Computed values

We ran r2SCAN+rVV10 on C12H8Br2N2O2Os [Pc] and found that its calculated E<sub>g</sub> is 2.04 eV.
We ran r²SCAN on rubidium strontium protactinium oxide (Rb<sub>3</sub>Sr<sub>2</sub>PaO<sub>6</sub>) [C2/m, monoclinic] and found that its average net Bader charge per Rb atom is 0.81 e, its average net Bader charge per Sr atom is 1.57 e, its average net Bader charge per Pa atom is 2.83 e and its average net Bader charge per O atom is -1.40 e.
When TiFeGe [I4/mmm] is calculated with r²SCAN, the ε<sub>2</sub>^inter(0.5 eV) is 43, the ε<sub>2</sub>^inter(0.75 eV) is 39, the ε<sub>2</sub>^inter(1 eV) is 33, the ε<sub>2</sub>^inter(1.25 eV) is 29, the ε<sub>2</sub>^inter(1.5 eV) is 23 and the ε<sub>2</sub>^inter(2 eV) is 20.
When Nd4Zr3O12 [P-1] is calculated with r²SCAN, the E(VB) − E(VB−1) is 0.01 eV.
When tricalcium uranate (Ca<sub>3</sub>UO<sub>6</sub>) [P2<sub>1</sub>/c, monoclinic] is calculated with r²SCAN, the elastic modulus c<sub>44</sub> is 57.5 GPa, the elastic modulus c<sub>55</sub> is 48.9 GPa, the elastic modulus c<sub>66</sub> is 47.9 GPa, the elastic modulus c<sub>15</sub> is -6.0 GPa, the elastic modulus c<sub>25</sub> is -5.2 GPa and the elastic modulus c<sub>35</sub> is 11.0 GPa.
We ran r²SCAN on intermetallic ScPtIn<sub>5</sub> [P4/mmm, tetragonal] and found that its free-carrier plasma energy without interband screening is 5.34 eV, its unscreened plasma energy (minimum over polarisation directions) is 3.89 eV, its lowest plasmon energy is 12.00 eV, its plasmonic quality factor −ε<sub>1</sub>/ε<sub>2</sub> at 633 nm is 0.23, its solar absorptance of an opaque sample is 36 % and its visible transmittance T<sub>vis</sub> at a film thickness of 10 nm is 18 %.
We ran r²SCAN on Hf1 Mg1 O12 S3 [R3c, rhombohedral] and found that its n(Hf 5d) per atom summed over filled states is 1.7, its Hf 5d-band center vs. VBM (occupied states) is -4.72 eV, its n(S 3p) per atom summed over filled states is 1.2, its S 3p-band center vs. VBM (occupied states) is -6.27 eV, its n(O 2p) per atom summed over filled states is 4.9 and its O 2p-band center vs. VBM (occupied states) is -2.98 eV.
We ran r²SCAN on calcium titanium platinum germanide (Ca<sub>2</sub>TiPt<sub>4</sub>Ge<sub>3</sub>) [P-4m2, tetragonal] and found that its elastic modulus c<sub>11</sub> is 166 GPa, its elastic modulus c<sub>12</sub> is 86.1 GPa, its elastic modulus c<sub>13</sub> is 118 GPa, its elastic modulus c<sub>33</sub> is 210 GPa, its elastic modulus c<sub>44</sub> is 46.5 GPa and its elastic modulus c<sub>66</sub> is 35.5 GPa.
When intermetallic Y<sub>5</sub>SnBi<sub>4</sub> [I4/m, tetragonal] is calculated with r2SCAN+rVV10, the free-carrier plasma energy without interband screening is 2.88 eV, the unscreened plasma energy (minimum over polarisation directions) is 2.80 eV, the lowest plasmon energy is 14.75 eV, the solar absorptance of an opaque sample is 58 %, the visible transmittance T<sub>vis</sub> at a film thickness of 10 nm is 42 % and the spectral extent of optical hyperbolicity is 0.00 eV.
We ran r²SCAN on lithium ditellurite (Li<sub>2</sub>Te<sub>2</sub>O<sub>5</sub>) [Pccn, orthorhombic] and found that its electron density-of-states effective mass is 4.1 m₀, its effective density of states at the conduction band edge at room temperature is 2.1e+20 cm⁻³, its gap to the next-higher conduction band is 0.00 eV, its effective hole mass is 4.6 m₀, its density of states effective mass of holes is 4.7 m₀ and its effective density of states in the valence band at room temperature is 2.6e+20 cm⁻³.
We ran r²SCAN on intermetallic BaPt<sub>2</sub>In<sub>9</sub> [P6/mmm, hexagonal] and found that its free-carrier plasma energy without interband screening is 3.52 eV, its unscreened plasma energy (minimum over polarisation directions) is 3.45 eV, its lowest plasmon energy is 11.43 eV, its plasmonic quality factor −ε<sub>1</sub>/ε<sub>2</sub> at 633 nm is 0.68, its solar absorptance of an opaque sample is 31 % and its visible transmittance T<sub>vis</sub> at a film thickness of 10 nm is 19 %.
We ran r²SCAN on Ag2 Al3 Hf2 Ir1 Zr1 [Amm2, orthorhombic] and found that its Bader volume averaged over Hf sites is 15.2 Å3, its Bader volume averaged over Zr sites is 15.1 Å3, its Bader volume averaged over Ir sites is 34.2 Å3, its Bader volume averaged over Ag sites is 27.4 Å3 and its Bader volume averaged over Al sites is 9.2 Å3.
We ran r2SCAN+rVV10 on sodium manganese plutonium selenide (Na<sub>4</sub>MnPu<sub>3</sub>Se<sub>8</sub>) [R-3m, rhombohedral] and found that its magnitude of the Mn spin magnetic moment with spin-orbit coupling is 4.47 μB, its magnitude of the Pu spin magnetic moment with spin-orbit coupling is 4.43 μB and its net spin moment with SOC is 18.56 μB per formula unit.
We ran r²SCAN on cerium yttrium phosphide (CeYP<sub>2</sub>) [R-3m, rhombohedral] and found that its small-sphere absorption in water over the 400–700 nm range is 12 μm²/μm³ and its small-sphere absorption in water over the 700–1350 nm range is 2.9 μm²/μm³.
We ran r²SCAN on intermetallic V<sub>3</sub>WMo<sub>8</sub> [Immm, orthorhombic] and found that its L* value is 81, its redness (a*) is -1, its CIE 1976 b* coordinate is 0.00 and its chroma (C*<sub>ab</sub>) is 1.
We ran r²SCAN on intermetallic Pd<sub>5</sub>Pt<sub>5</sub>Au<sub>2</sub> [P-1, triclinic] and found that its ρ × λ (worst axis) is 9.09 ×10⁻¹⁶ Ω m² and its transport spin polarisation is 9 %.
When intermetallic Mo<sub>2</sub>IrPd [Pmm2, orthorhombic] is calculated with r²SCAN, the small-sphere absorption in water over the 400–700 nm range is 7.7 μm²/μm³ and the small-sphere absorption in water over the 700–1350 nm range is 3.9 μm²/μm³.
We ran r2SCAN+rVV10 on C<sub>40</sub>H<sub>24</sub>N<sub>2</sub>Ni<sub>2</sub>O<sub>10</sub> [P-1, triclinic] and found that its n(N 2p) per atom summed over filled states is 3.4, its N 2p-band center vs. VBM (occupied states) is -5.04 eV, its n(H 1s) per atom summed over filled states is 0.7, its H 1s-band center vs. VBM (occupied states) is -6.08 eV, its n(Ni 3d) per atom summed over filled states is 8.3 and its Ni 3d-band center vs. VBM (occupied states) is -1.77 eV.
We ran r2SCAN+rVV10 on intermetallic Ba<sub>8</sub>Pd<sub>3</sub>Pt [R-3m, rhombohedral] and found that its unscreened plasma frequency is 2.36 eV, its RMS Fermi velocity is 4.69 ×10⁵ m/s, its ρλ is 42.5 ×10⁻¹⁶ Ω m², its minimum unscreened plasma frequency is 2.33 eV, its Drude plasma energy (maximum over directions) is 2.37 eV and its resistivity scaling figure of merit ρλ for the best axis is 42.0 ×10⁻¹⁶ Ω m².
When lithium uranium titanium sulfide (Li<sub>4</sub>UTi<sub>3</sub>S<sub>8</sub>) [R-3m, rhombohedral] is calculated with r²SCAN, the closest Ti–S contact distance is 2.52 Å, the closest Li–S contact distance is 2.54 Å and the closest U–S contact distance is 2.65 Å.
When intermetallic Ba<sub>2</sub>Zn<sub>3</sub>Ga<sub>5</sub> [P-4m2, tetragonal] is calculated with r²SCAN, the real part of the relative permittivity at 633 nm is -5.2 and the imaginary dielectric function ε<sub>2</sub>(633 nm) is 22.
When F5 K3 O1 Ti1 [Cm, monoclinic] is calculated with r²SCAN, the electron effective mass along the b axis is 17 m₀.
When gadolinium thulium chloride (GdTmCl<sub>6</sub>) [C2, monoclinic] is calculated with r2SCAN+rVV10, the m<sub>h</sub> at 3° to the (001) plane normal is 0.83 m₀, the hole effective mass at 3° from the a axis is 4.1 m₀ and the hole effective mass along [010] is 4.3 m₀.
We ran r²SCAN on LaNiPdSnSb [P4/nmm] and found that its heat of formation is -0.83 eV atom⁻¹.